Calculated properties

Pd3RhSe4 (P2/m, monoclinic), (010) facet
functional: r²SCAN
work function: 5.1 eV

ScNi4P2 (Cmmm, orthorhombic), (010) facet, non-spin-polarized
functional: r²SCAN
work function: 3.1 eV

YFeRu (Imma, orthorhombic), (121) facet
functional: r²SCAN
work function: 3.4 eV

Mn2NiZn (Fm-3m, cubic), (331) facet
functional: r²SCAN
work function: 4.2 eV